First-principles data

With PBE0, we obtain for Bi4SSe5 [Pm, #6] (remark: doubtful: it includes the strain energy of another functional's geometry) an excess enthalpy over a mechanical mixture of R-3m Bi2Se3 and R-3m Bi2S3 of 5.071 meV atom⁻¹.